Computed values

1. Co<sub>4</sub>Rh<sub>4</sub>Si (I4/mmm, tetragonal): r2SCAN meta-GGA formation energy per atom -0.18 eV atom⁻¹
2. Ag2InGaTe4 (I-4): r2SCAN meta-GGA formation energy per atom -0.36 eV atom⁻¹
3. Zr2Zn2Al (I4/mmm): r2SCAN meta-GGA formation energy per atom -0.36 eV atom⁻¹
4. Tl2ZrO3 (Pnma): r2SCAN meta-GGA formation energy per atom -2.19 eV atom⁻¹
5. In<sub>2</sub>AlN<sub>3</sub> (Cmc2<sub>1</sub>, orthorhombic): r2SCAN+rVV10 formation energy per atom -0.62 eV atom⁻¹
6. Mn<sub>3</sub>Fe<sub>3</sub>Ga<sub>2</sub> (P-4m2, tetragonal): r2SCAN meta-GGA formation energy per atom -0.10 eV atom⁻¹
7. Zr<sub>4</sub>Ag (I4/mmm, tetragonal): r2SCAN meta-GGA formation energy per atom -0.03 eV atom⁻¹
8. alpha-WB (I41/amd): r2SCAN meta-GGA formation energy per atom -0.38 eV atom⁻¹ [experiment: formation enthalpy = -71.1 kJ/mol, or -0.368 eV/atom (tetragonal, 298 K)]
9. ordered Sr<sub>0.5</sub>Ca<sub>0.5</sub>Al<sub>2</sub> (Imm2, orthorhombic): r2SCAN meta-GGA formation energy per atom -0.31 eV atom⁻¹
10. YFe4Si2 (Pnnm), no spin: r2SCAN meta-GGA formation energy per atom -0.10 eV atom⁻¹
11. Mn<sub>2</sub>FeGe<sub>3</sub> (Cmmm, orthorhombic): r2SCAN meta-GGA formation energy per atom -0.08 eV atom⁻¹
12. KBa<sub>3</sub>N (P6<sub>3</sub>/mmc, hexagonal): r2SCAN meta-GGA formation energy per atom -0.33 eV atom⁻¹
13. Rh<sub>3</sub>Ir<sub>2</sub> (P2<sub>1</sub>/m, monoclinic): r2SCAN meta-GGA formation energy per atom -0.02 eV atom⁻¹
14. Hf<sub>9</sub>W<sub>4</sub>B (P6<sub>3</sub>/mmc, hexagonal): r2SCAN meta-GGA formation energy per atom -0.17 eV atom⁻¹
15. dihafnium silicide (I4/mcm, tetragonal): r2SCAN meta-GGA formation energy per atom -0.79 eV atom⁻¹ [experiment: formation enthalpy = -190 kJ/mol (298 K)]
16. WAl (P4/nmm, tetragonal): r2SCAN meta-GGA formation energy per atom -0.12 eV atom⁻¹
17. cubic BaMoO<sub>3</sub>: r2SCAN meta-GGA formation energy per atom -2.65 eV atom⁻¹ [experiment: formation enthalpy = -1234 kJ/mol]
18. Zr<sub>3</sub>N (R-3c, rhombohedral): r2SCAN meta-GGA formation energy per atom -1.02 eV atom⁻¹
19. NbSn<sub>2</sub> (Fddd, orthorhombic): r2SCAN meta-GGA formation energy per atom -0.11 eV atom⁻¹
20. CaZrSb (P4/nmm, tetragonal): r2SCAN meta-GGA formation energy per atom -0.92 eV atom⁻¹
21. rhombohedral diantimony tritelluride (R-3m, rhombohedral): r2SCAN meta-GGA formation energy per atom -0.13 eV atom⁻¹ [experiment: formation enthalpy = -56.5 kJ/mol, or -0.117 eV/atom (rhombohedral, 298 K)]
22. Sc<sub>2</sub>TaPd<sub>9</sub> (P4/mmm, tetragonal): r2SCAN meta-GGA formation energy per atom -0.77 eV atom⁻¹
23. α-PbBiVO<sub>5</sub>: r2SCAN meta-GGA formation energy per atom -1.95 eV atom⁻¹
24. VCrSi4 (P2): r2SCAN meta-GGA formation energy per atom -0.34 eV atom⁻¹